{"compound": "Sn₄Pd₄Ba", "space_group": "I4/m", "method": "r²SCAN", "C16 [GPa]": 8.5}
{"compound": "Ir₂CoTi₃", "space_group": "Cmmm", "method": "r²SCAN", "magnitude of m_s(Co) with SOC [μB]": 1.69}
{"compound": "Ga₃MnHf₄", "space_group": "Pmm2", "method": "r²SCAN", "unscreened plasma frequency [eV]": 2.88, "Fermi-surface rms average of v_F [×10⁵ m/s]": 3.14, "ρ·λ [×10⁻¹⁶ Ω m²]": 20.4, "smallest principal plasma frequency [eV]": 0.85, "maximum plasma energy ħω_p [eV]": 3.55, "ρλ product along the best axis [×10⁻¹⁶ Ω m²]": 13.4}
{"compound": "monoclinic NiP2", "space_group": "C2/c", "method": "r²SCAN", "DOS effective mass m_d* of the conduction band [mₑ]": 0.49, "N_C (300 K) [per cm³]": 8.7e+18, "energy separation to the next conduction band [eV]": 0.79, "effective mass of holes [mₑ]": 0.59, "hole density-of-states effective mass [mₑ]": 4.8, "300 K effective density of valence-band states N_V [per cm³]": 2.6e+20}
{"compound": "W₂CdLi₂O₈", "space_group": "P1̄", "method": "r²SCAN", "theoretical minimum vertical gap between the valence and conduction bands [eV]": 3.80, "theoretical band gap with SOC [eV]": 3.56}
{"compound": "PuCa₂K₃O₆", "space_group": "C2/m", "method": "HSE", "theoretical energy gap [eV]": 3.19}
{"compound": "Bi3SbS6", "space_group": "P21/m", "method": "r2SCAN+rVV10", "effective mass of electrons in the layer plane [mₑ]": 0.26, "DOS effective mass m_d* of the conduction band [mₑ]": 0.59, "N_C (300 K) [per cm³]": 1.1e+19, "energy separation to the next conduction band [eV]": 0.26, "effective mass of holes [mₑ]": 1.5, "in-plane effective mass of holes [mₑ]": 1.4}
{"compound": "Y2AgGa", "space_group": "Fm-3m", "method": "r²SCAN", "ħω_p (intraband, unscreened) [eV]": 3.09, "energy of the lowest plasmon mode [eV]": 5.13, "−Re(ε)/Im(ε) at a wavelength of 633 nm": 0.10, "solar absorptance α_s (opaque) [%]": 47, "T_lum (film thickness 10 nm) [%]": 30, "average interband ε₂ between 800 and 2500 nm": 29}
{"compound": "Pd₄Ba₂GeSb₃", "space_group": "P4̄m2", "method": "r²SCAN", "real part of the relative permittivity at 633 nm": -6.4, "imaginary part of the dielectric function at 633 nm": 8.6}
{"compound": "Cu₂AgSiSe₄", "space_group": "I4̄2m", "method": "r²SCAN", "C11 [GPa]": 83.0, "C12 [GPa]": 66.3, "C13 [GPa]": 58.3, "C33 [GPa]": 78.5, "C44 [GPa]": 25.0, "C66 [GPa]": 31.8}
{"compound": "Rh₈Eu₃B₆", "space_group": "Fmmm", "method": "r²SCAN", "remark": "metallic, and in good metals electrons carry most of the heat", "B/G ratio": 1.90, "v_l [km s⁻¹]": 5.72, "transverse acoustic velocity [km s⁻¹]": 3.18, "Debye velocity [km s⁻¹]": 3.54, "Debye temperature [K]": 440, "κ_min [W/m·K]": 1.2}
{"compound": "Ga₅Pt₂Sr₅", "space_group": "C2/m", "method": "r²SCAN", "L* value": 79, "a*": 2, "CIELAB yellow-blue coordinate b*": 7, "C* (CIELAB color)": 7}
{"compound": "Ga₂AuBaGe", "space_group": "P4mm", "method": "r²SCAN", "Ba 5p electron count per atom (filled states)": 5.9, "barycentre of the filled part of the Ba 5p band referenced to the Fermi energy [eV]": -13.41, "Au 5d electron count per atom (filled states)": 9.6, "barycentre of the filled part of the Au 5d band referenced to the Fermi energy [eV]": -5.01, "Ga 4s electron count per atom (filled states)": 1.3, "barycentre of the filled part of the Ga 4s band referenced to the Fermi energy [eV]": -5.98}
{"compound": "Zn₄Cu₅Pd", "space_group": "C2/m", "method": "r²SCAN", "L* value": 85, "a*": 6, "CIELAB yellow-blue coordinate b*": 13, "C* (CIELAB color)": 15}
{"compound": "PtCrTa₆", "space_group": "I4/mmm", "method": "r²SCAN", "mean atomic volume [Å3/atom]": 16.9}
{"compound": "Rb3TmNb2O8", "space_group": "P-3m1", "method": "r²SCAN", "m_e* [mₑ]": 1.10}